rhombohedral InGaN2 (R3m) / PBE+D3(BJ) / volume 13.7 Å3/atom
B3 beryllium selenide, external pressure of 4 GPa / r²SCAN / volume 16.5 Å3/atom
tetragonal Zn3MgSe4 (I-42m) / GGA-PBE / volume 24.7 Å3/atom
hexagonal niobium diboride, biaxially strained by +2% in the (11-20) plane / r²SCAN / volume 9.5 Å3/atom